Computed values

amorphous InGaZnO₄ generated with a cooling rate of 3 K/ps, nearest metal to an H on metal at an O vacancy holding two H (charge +2) / HSE06 on r2SCAN geometries (remark: such values missed their lab check; a learned potential made the glass; some sites include a lasting rearrangement of the glass) / size of the quadrupole coupling C_Q of ⁷¹Ga (mean over 5 sites where that is Ga) 15.6 MHz / size of the quadrupole coupling C_Q of ⁷¹Ga (lowest of 5 sites where that is Ga) 8.4 MHz / size of the quadrupole coupling C_Q of ⁷¹Ga (highest of 5 sites where that is Ga) 25.0 MHz / scatter (1σ) of the size of the quadrupole coupling C_Q of ⁷¹Ga (over 5 sites where that is Ga) 6.0 MHz
gaseous GaMe2(CF3)⁻, doublet, anion of: dimethyl(trifluoromethyl)gallium / ωB97X-D3(BJ) / shortest Ga-C distance (center to ligand) 2.024 Å / longest Ga-C distance (center to ligand) 2.100 Å / smallest C-Ga-C angle 105 degrees / largest C-Ga-C angle 113 degrees
sapphire (Al₂O₃), fluorine-on-oxygen substitution, energetically preferred configuration in each charge state / hybrid DFT (HSE06) (remark: not checked against measurements) / relaxation volume (charge -1, Fermi level at the valence band top) 7.6 Å³ / relaxation volume (charge -1, Fermi level at the conduction band bottom) -0.6 Å³ / slope of the formation energy with tensile biaxial strain in the (001) plane (charge -1, Fermi level at the valence band top) -330 meV/% / slope of the formation energy with tensile strain under uniaxial stress along [100] (charge -1, Fermi level at the valence band top, minimum over orientations) -174 meV/% / slope of the formation energy with tensile strain under uniaxial stress along [100] (charge -1, Fermi level at the valence band top, maximum over orientations) -66 meV/%
2H-MoS₂ (P6₃/mmc), iodine-on-sulfur substitution, best-case growth conditions for incorporation, μ_I = -1.06 eV and μ_S = -1.49 eV with the elemental standard states as zero / r2SCAN+rVV10 with HSE06 band edges (remark: not converged with the cell's size; not checked against measurements) / formation energy with Fermi level at valence band top (charge +1) 1.09 eV / formation energy with Fermi level at valence band top (charge 0) 2.15 eV / formation energy with Fermi level at valence band top (charge -1) 3.50 eV / formation energy with Fermi level in mid gap 1.83 eV
atomic Br adsorbed on bare CoSi2(111), ending in a Si-Co-Si trilayer, surface coverage 0.91 /nm² / r2SCAN+rVV10 / shortest bond from adsorbate Br to surface Co 2.51 Å / shortest bond from adsorbate Br to surface Si 2.35 Å
bare (0001) face of ruthenium, reaction C4H9S* → C4H9* + S* at a full inhibitor layer of butanethiol (bound by BuSH → C4H9S* + ½ H2; 5.7 per nm²), 1.57 nm² supercell / transition-state theory on optB88-vdW//r2SCAN+rVV10 (remark: r2SCAN+rVV10 missed its lab check on layers' densities and losses; the products may lie far above their lowest places) / log10 of the reverse rate constant in s⁻¹ (250 °C) 8.6
gas-phase dissociation MoCp(OMe)⁻ → MoCp⁻ + OCH3 / ωB97M-V//ωB97X-D3(BJ) (remark: not checked against measurements) / dissociation energy at 0 K 4.30 eV
unsupported (001) slab of rutile TiO₂ (space group P42/mnm) containing 10 cation layers, pristine surfaces, 2D lattice optimized, areas of the initial as-cut cell / r2SCAN+rVV10 (remark: this method missed its lab check) / change from the bulk in the spacing between cation layers 1 and 2 (counted from the surface, mean of both faces) -44.6 % / change from the bulk in the spacing between cation layers 2 and 3 (counted from the surface, mean of both faces) 39.8 % / change from the bulk in the spacing between cation layers 3 and 4 (counted from the surface, mean of both faces) -28.2 % / change from the bulk in the spacing between cation layers 4 and 5 (counted from the surface, mean of both faces) 27.7 % / change from the bulk in the spacing between cation layers 5 and 6 (counted from the surface, mean of both faces) -24.0 %
bare (110) face of molybdenum, reaction Ru(EtCp)(NC4H4) → C11H12NRu* + H* (by C-H scission; Ru(EtCp)(NC4H4) = (ethylcyclopentadienyl)(pyrrolyl)ruthenium), 1.12 nm² periodic slab, gas held at 10 Pa / transition-state theory on rev-vdW-DF2//r2SCAN+rVV10 (remark: this method missed its lab check on sticking probabilities; with estimated vibrations) / log10 of the reverse rate constant in s⁻¹ (250 °C) 1.4 / log10 of the reaction probability per collision (250 °C) 0.0
In₂O₃ with an amorphous structure, In atom (bonded to 5 O at 2.06 to 2.22 Å) (the lower in coupling of 2 such), quenched structure 3, no defects / HSE06 on r2SCAN geometries (remark: such values missed their lab check, which had only other elements; a learned potential made the glass) / quadrupole coupling C_Q of ¹¹⁵In -225 MHz
Ca–Ir pair (neutral atoms, isolated), μ < 0 if Ir is δ−, lowest-energy electronic solution found / scalar-relativistic r2SCAN / dipole moment (1.3 Å apart) -3.94 D / dipole moment (1.4 Å apart) -4.57 D / dipole moment (1.5 Å apart) -5.05 D / dipole moment (1.6 Å apart) -5.42 D / dipole moment (1.8 Å apart) -6.02 D / dipole moment (2 Å apart) -6.13 D
the gas-phase ion-pair formation e⁻ + GaMeI → GaI⁺ + CH3⁻ + e⁻ / B2GP-PLYP-D3(BJ)//ωB97X-D3(BJ) (remark: not checked against measurements) / thermochemical threshold energy at 0 K 9.96 eV
(2×1) phase of Cl-covered Si(001), reaction P(SiH3)3(g) + Cl* → P(SiH3)2* + SiH3Cl(g) (exchange with a surface group; the two bonds swap partners) at a surface Ge atom next to Si, 2.36 nm² surface cell / HSE06-D3(BJ)//r2SCAN+rVV10 (remark: not checked against measurements) / adsorption energy before reaction (negative if bound) -0.44 eV / reaction energy (from the separated reactants to the separated products) -0.43 eV / reaction energy (from the separated reactants to the adsorbed products, before desorption) -0.23 eV
substitutional Al on Ru sites at the RuAl(110)/TiN(111) interface (N-terminated TiN), antisite areal density 1/1.64 nm⁻², 13:21 coincidence-site supercell, twisted by 11.3°, with 1.7% and -1.2% strain on TiN / RPBE (remark: the same calculation in r2SCAN missed its lab check; an idealized interface, with no sites tried inside the TiN) / Rice-Wang change in the work of separation per antisite atom (negative if embrittling) (antisite atom on the TiN fracture surface) 0.12 eV
copper (100) surface, bare before adsorption, with 23.7 × 10¹⁴ H atoms/cm² adsorbed, 1.01 nm² surface cell / r2SCAN+rVV10 (remark: a rebuilt layer, which a real surface needn't reach) / mean Bader charge before the modification (surface Cu bonded to 3 H of the added atoms) -0.01 e / mean Bader charge after the modification (surface Cu bonded to 3 H of the added atoms) 0.27 e / mean length of the intact back bonds to Cu before the modification (surface Cu bonded to 3 H of the added atoms) 2.504 Å / mean length of the intact back bonds to Cu after the modification (surface Cu bonded to 3 H of the added atoms) 2.565 Å
methyl-terminated amorphous SiO₂ with residual OH (2.8 Si-CH₃ and 1.4 OH per nm²), a model of SiOCH, reaction nPrCOOH → C4H7O2* + H* (by O-H scission, opening one of the surface's Si-O bonds; nPrCOOH = butanoic acid), 1.45 nm² periodic slab, gas held at 10 Pa / transition-state theory on ωB97M-V//r2SCAN+rVV10 (remark: r2SCAN+rVV10 missed its lab check on sticking probabilities; one patch of a glass that a learned potential made; the slab may have a lower form; with estimated vibrations) / log10 of the rate constant of the reaction from the adsorbed state in s⁻¹ (250 °C) -3.9
Y-doped wurtzite AlN with Y on 16.7% of cation sites, stress-free, one Al₄₀Y₈N₄₈ SQS, most favourable unconstrained ferroelectric reversal path identified in a cell of 48 f.u. / HSE06 on r2SCAN+rVV10 geometries (remark: not checked against measurements) / switching barrier 59.2 meV per formula unit
Cl on the Al site at the coincidence interface between Al₃Sc(111) and O-terminated α-quartz SiO₂(0001), Γ = 1/0.87 atoms/nm², 3:4 interface supercell, twisted by 30°, SiO₂ lattice strained 1.7% and 1.7% / DFT (PBEsol) (remark: the same calculation in r2SCAN missed its lab check; an idealized interface, with no sites tried inside the SiO2; the partner has distorted; a lower structure may exist; a lower, rearranged form isn't counted; the conductor would break within itself first; the fracture surfaces are metastable; the bare oxygen-rich face may have a lower form) / Rice-Wang change in the work of separation per solute atom (negative if embrittling) (solute on the Al3Sc fracture surface) -0.25 eV
bixbyite Y₂O₃, oxygen interstitial adjacent to a silicon-on-yttrium substitution, q = -1, 6-fold coordinated Y site, host Y–O bond lengths 2.25–2.33 Å / DFT (r2SCAN) (remark: such values missed their lab check) / initial-state O 1s binding-energy shift from the perfect crystal (one atom 1.4 Å from the defect's centre) -0.09 eV / initial-state O 1s binding-energy shift from the perfect crystal (one atom 1.6 Å from the defect's centre) 0.52 eV / initial-state O 1s binding-energy shift from the perfect crystal (one atom 1.7 Å from the defect's centre) 0.62 eV / initial-state O 1s binding-energy shift from the perfect crystal (one atom 1.8 Å from the defect's centre) 0.70 eV / initial-state O 1s binding-energy shift from the perfect crystal (one atom 3.4 Å from the defect's centre) -0.86 eV / initial-state O 1s binding-energy shift from the perfect crystal (one atom 3.5 Å from the defect's centre, the lower in value of 2 sorts there) -0.82 eV
beta-Si3N4 (P63/m), Y on Si's site, net spin 1 μB at charge 0 and 0 μB at charge -1 / r2SCAN + one-dimensional multiphonon theory with HSE06 coupling (remark: from an extrapolated curve; near or past the s-wave limit, so it only shows fast capture; such values missed their lab check badly, and real capture can be far faster) / direct multiphonon capture cross-section at 300 K (hole capture at charge -1) 1.7e-14 cm²
MoOCl4 (P-1) / RPBE//rev-vdW-DF2 (remark: not checked against measurements; has imaginary modes) / harmonic free energy of formation at 200 °C (from solid Mo and O2 gas at 1 bar and Cl2 gas at 1 bar) -0.690 eV/atom / harmonic free energy of formation at 300 °C (from solid Mo and O2 gas at 1 bar and Cl2 gas at 1 bar) -0.627 eV/atom / harmonic free energy of formation at 400 °C (from solid Mo and O2 gas at 1 bar and Cl2 gas at 1 bar) -0.565 eV/atom
Ru(CH3NC(CH3)NCH2)(Me-amd) adsorbed on Ru/Si-terminated CsCl-type RuSi(110), Me-amd: N,N'-dimethylacetamidinate / r2SCAN+rVV10//rev-vdW-DF2 (remark: the same calculation in rev-vdW-DF2 missed its lab check) / formation energy (against Ru(s), CH4(g), NH3(g) and H2(g)) 9.06 eV
gaseous MoClBr⁺, quartet, cation of: bromochloromolybdenum / ωB97X-D3(BJ) / Hirshfeld charge on the Mo atom 0.87 e / Hirshfeld charge on the Cl atom 0.03 e / Hirshfeld charge on the Br atom 0.10 e / Hirshfeld spin population on the Mo atom 2.88 / Hirshfeld spin population on the Cl atom 0.07 / Hirshfeld spin population on the Br atom 0.04
the gas-phase dissociation WCl5(SH) → WCl5 + SH / r2SCAN-D4//ωB97X-D3(BJ) (remark: not checked against measurements) / bond dissociation energy at 0 K 1.60 eV
MoCl₅ adsorbed at the fluorinated (1̄11) face of monoclinic HfO₂, 18.3 F per square nanometre, intact molecule, surface coverage 0.76 nm^-2 / r2SCAN+rVV10 (remark: the surface is metastable, as it has a lower form; a bond of the surface opens) / net Bader charge on the adsorbate 0.12 e / vacuum level shift on adsorption -0.54 eV / magnitude of the adsorbate's Hirshfeld spin moment 0.97 μB
ZrO₂:Ga (12.5 cat%) in the monoclinic P21/c phase with compensating V_O on 3.12% of sites, on a (001) polar-phase template at 0% epitaxial strain, in its own energetically favored orientation, one Zr₂₈Ga₄O₆₂ quasirandom configuration / r2SCAN+rVV10 (remark: not checked against measurements) / shortest edge of the pseudocubic cell 5.043 Å / middle edge of the pseudocubic cell 5.227 Å / longest edge of the pseudocubic cell 5.262 Å
(112̄0)-oriented 180° domain wall in Al₀.₅₈₃Y₀.₄₁₇N with the wurtzite structure, armchair inversion domain boundary, single random configuration of 240 sites / LDA on r2SCAN+rVV10 geometries (remark: not checked against measurements) / wall energy 155 mJ/m² / mean barrier for the wall to move one step, held flat 157 mJ/m²
gaseous Sn(OtBu)⁺, singlet, cation of: (tert-butoxo)tin / ωB97X-D3(BJ) / Sn-O distance 1.849 Å
gaseous Cu(acac)(NCMe), name: (acetonitrile)(acetylacetonato)copper / ωB97X-D3(BJ) / Hirshfeld charge on the Cu atom 0.36 e / Hirshfeld charge on the acetylacetonato ligand -0.49 e / Hirshfeld charge on the acetonitrile ligand 0.12 e
gaseous MoCp(allyl)(CO)2⁻, rearranged, anion of: (allyl)dicarbonyl(cyclopentadienyl)molybdenum / ωB97M-V//ωB97X-D3(BJ) / ground-state spin multiplicity 2
gaseous SnF2⁺, doublet, cation of: tin difluoride / ωB97X-D3(BJ) / zero-point energy 0.091 eV
surface-bound C2 on silicon-terminated tetragonal WSi₂(112) / r2SCAN+rVV10//rev-vdW-DF2 (remark: the same calculation in rev-vdW-DF2 missed its lab check) / formation energy (against CH4(g) and H2(g)) 4.40 eV